## orthorhombic Si2CGe (Pmn2_1), +1.2% uniaxial strain along [010]
DFT (r2SCAN) results
electronic density of states near the Fermi level (within about 0.2 eV): 0.158 states/eV per atom
strain energy: 1.432 meV per atom
uniaxial tensile stress (negative in compression): 2.450 GPa

## trigonal ZnGeSb (P-3m1)
DFT (PBEsol) results
electronic density of states near the Fermi level (within about 0.2 eV): 0.222 states/eV per atom
direction-averaged ωp: 3.029 eV
intraband plasma energy for polarisation parallel to the basal plane: 3.338 eV
c-axis unscreened plasma energy: 2.288 eV
orientation-averaged ρλ product: 35.70 10⁻¹⁶ Ω m²
basal-plane ρλ: 28.94 10⁻¹⁶ Ω m²

## tetragonal Pt5Cd (P4/mmm)
MS2 results
electronic density of states near the Fermi level (within about 0.2 eV): 1.245 states/eV per atom

## tetragonal LaZr2Ir2 (I4/mmm), at 2 GPa
hybrid DFT (HSE06) results
electronic density of states near the Fermi level (within about 0.2 eV): 0.614 states/eV per atom

## Sr2NbO4 (I4/mmm), +1% uniaxial strain along [110]
DFT (r2SCAN) results
electronic density of states near the Fermi level (within about 0.2 eV): 0.420 states/eV per atom
strain energy: 0.623 meV per atom
uniaxial tensile stress (negative in compression): 1.333 GPa

## orthorhombic Y2NiZn (Amm2)
DFT (r2SCAN) results
electronic density of states near the Fermi level (within about 0.2 eV): 0.833 states/eV per atom
⟨vF⟩: 2.916 10⁵ m/s

## tetragonal CoNiRu4 (P4/mmm)
DFT (LDA) results
electronic density of states near the Fermi level (within about 0.2 eV): 1.190 states/eV per atom

## tetragonal HfPt8 (I4/mmm)
DFT (PBEsol) results
electronic density of states near the Fermi level (within about 0.2 eV): 0.907 states/eV per atom
arithmetic mean of the Voigt and Reuss shear moduli: 97.69 GPa
E_Hill: 261.6 GPa
elastic stiffness c11: 415.5 GPa
elastic stiffness c12: 172.4 GPa
elastic stiffness c13: 225.7 GPa

## rhombohedral tantalum diselenide (R-3m), +2.25% shear strain between [1-100] and [11-20]
optB88-vdW results
electronic density of states near the Fermi level (within about 0.2 eV): 0.572 states/eV per atom
⟨vF⟩: 4.729 10⁵ m/s

## VNb (Fd-3m), on the lattice of TaNb
DFT (LDA) results
electronic density of states near the Fermi level (within about 0.2 eV): 1.901 states/eV per atom
⟨vF⟩: 3.572 10⁵ m/s

## LaPt3Zn2 (P6/mmm)
WC results
electronic density of states near the Fermi level (within about 0.2 eV): 0.370 states/eV per atom

## orthorhombic Sc2Si3 (Imm2)
DFT (LDA) results
electronic density of states near the Fermi level (within about 0.2 eV): 0.408 states/eV per atom

## K2TaRuO6 (Fm-3m)
TPSS results
remark: doubtful: the cells may be in different spin or electronic states, so their differences needn't come from the stated change
electronic density of states near the Fermi level (within about 0.2 eV): 0.334 states/eV per atom

## cubic MgLuPdAg (F-43m)
WC results
electronic density of states near the Fermi level (within about 0.2 eV): 0.596 states/eV per atom
⟨vF⟩: 6.746 10⁵ m/s

## Sc2Ni2Ge (Immm)
DFT (PBEsol) results
electronic density of states near the Fermi level (within about 0.2 eV): 0.772 states/eV per atom

## monoclinic HfSnTe4 (C2/m)
DFT (PBEsol) results
remark: doubtful
electronic density of states near the Fermi level (within about 0.2 eV): 0.450 states/eV per atom

## tetragonal TiTaGe (I4/mmm)
AM05 results
electronic density of states near the Fermi level (within about 0.2 eV): 0.551 states/eV per atom

## SnGe (P3m1), at 4.5 GPa
HSE12s results
electronic density of states near the Fermi level (within about 0.2 eV): 0.069 states/eV per atom

## CaPt3P (P4mm)
DFT (LDA) results
electronic density of states near the Fermi level (within about 0.2 eV): 0.454 states/eV per atom

## PtAgCuAl (P42/mmc)
optB88-vdW results
electronic density of states near the Fermi level (within about 0.2 eV): 0.406 states/eV per atom

## RhPdNi2Ge2 (P4mm)
r2SCAN+rVV10 results
electronic density of states near the Fermi level (within about 0.2 eV): 0.371 states/eV per atom

## Nb2C (P-3m1)
DFT (PBEsol) results
electronic density of states near the Fermi level (within about 0.2 eV): 0.491 states/eV per atom
⟨vF⟩: 2.945 10⁵ m/s
direction-averaged ωp: 3.188 eV
intraband plasma energy for polarisation parallel to the basal plane: 3.160 eV
orientation-averaged ρλ product: 19.48 10⁻¹⁶ Ω m²
basal-plane ρλ: 19.44 10⁻¹⁶ Ω m²

## orthorhombic CuPSe (Pmn2_1)
DFT (PBEsol) results
electronic density of states near the Fermi level (within about 0.2 eV): 0.455 states/eV per atom
arithmetic mean of the Voigt and Reuss shear moduli: 23.77 GPa
E_Hill: 65.57 GPa
Poisson's ratio νH in the Hill approximation: 0.379
longitudinal wave velocity of the polycrystalline aggregate: 4.650 km/s
transverse sound velocity vt of the polycrystalline aggregate: 2.051 km/s

## trigonal ZrTiSnSe6 (P3m1), +1% uniaxial strain along [0001]
DFT (LDA) results
electronic density of states near the Fermi level (within about 0.2 eV): 0.126 states/eV per atom

## tetragonal HfTa2Ru3 (P4/mmm), on the lattice of HfZr2Ru3
hybrid DFT (HSE06) results
electronic density of states near the Fermi level (within about 0.2 eV): 0.903 states/eV per atom

## tetragonal Ta2CuAl5 (P4/mmm)
PBEsol+SOC results
electronic density of states near the Fermi level (within about 0.2 eV): 0.517 states/eV per atom

## hcp In (P63/mmc)
BEEF-vdW results
electronic density of states near the Fermi level (within about 0.2 eV): 0.474 states/eV per atom
⟨vF⟩: 12.84 10⁵ m/s

## tetragonal LaRuIrB2 (I-4m2)
DFT (r2SCAN) results
electronic density of states near the Fermi level (within about 0.2 eV): 0.245 states/eV per atom
direction-averaged ωp: 2.942 eV
intraband plasma energy for polarisation parallel to the basal plane: 3.040 eV
c-axis unscreened plasma energy: 2.737 eV
orientation-averaged ρλ product: 30.30 10⁻¹⁶ Ω m²
basal-plane ρλ: 28.79 10⁻¹⁶ Ω m²

## hexagonal LiSnAs (P6_3mc)
PBEsol+D3(BJ) results
electronic density of states near the Fermi level (within about 0.2 eV): 0.252 states/eV per atom

## tetragonal Cs2NbF4 (I4/mmm)
hybrid DFT (HSE06) results
electronic density of states near the Fermi level (within about 0.2 eV): 0.671 states/eV per atom

## hexagonal Sc3AlN (P6_3/mmc)
HSE12 results
electronic density of states near the Fermi level (within about 0.2 eV): 0.548 states/eV per atom

## monoclinic Sc2BiS4 (C2/m)
DFT (PBEsol) results
electronic density of states near the Fermi level (within about 0.2 eV): 0.266 states/eV per atom